Simulation summary

compound  space group  system  method  remark  result
(010)-oriented Al₃Ni₇ surface  C2/m, monoclinic  7.3 Å thick  r2SCAN+rVV10  -  DOS near EF (about ±0.2 eV) 0.785 states/eV per atom
Mn2Ge  -  (10-10) film, about 14 Å thick, with Ti for the outermost Mn  BLYP  -  DOS near EF (about ±0.2 eV) 0.960 states/eV per atom; spin polarization near the Fermi level -18.05 %; largest single-site spin moment (m_max) 2.383 Bohr magnetons
(110)-oriented Zn₅ZrMg₄ surface  P4/mmm, tetragonal  9.1 Å thick  r2SCAN+D3(BJ)  -  DOS near EF (about ±0.2 eV) 0.432 states/eV per atom
Nb₂TaSi₂  P4/mbm, tetragonal  -  MS-B86bl  -  DOS near EF (about ±0.2 eV) 0.589 states/eV per atom
(111)-oriented L12 Rh₃Sc surface  -  4.5 Å thick  DFT-PBEsol  -  DOS near EF (about ±0.2 eV) 1.681 states/eV per atom
(101)-oriented RuNb₈ surface  I4/mmm, tetragonal  6.1 Å thick  DFT-PBEsol  -  DOS near EF (about ±0.2 eV) 1.158 states/eV per atom
(100)-oriented MnTiSb surface  P4/nmm, tetragonal  8.1 Å thick  BLYP  doubtful  DOS near EF (about ±0.2 eV) 0.792 states/eV per atom; spin polarization near the Fermi level -14.49 %; largest single-site spin moment (m_max) 1.766 Bohr magnetons
AuPtLaSi₂  P4/nmm, tetragonal  -  SCAN+rVV10  -  DOS near EF (about ±0.2 eV) 0.307 states/eV per atom